DFT results

Within HISS, the (11-20) surface of SrNiF6 in R-3m (10.7 Å film) is found to have a computed smallest direct gap of 4.613 eV.
Within HISS+SOC, the (1 0 0) surface of orthorhombic Rb₂MgHF₃ in Immm, orthorhombic (t_film = 6.1 Å) is found to have a computed smallest direct gap of 5.009 eV.
triclinic Te₂As₂S in P1̄, triclinic was studied in rVV10, where its computed smallest direct gap equals 0.317 eV.
A (110) film of Na2LiCoH6 (about 7 Å thick) was studied in r2SCAN, where its computed smallest direct gap equals 2.180 eV.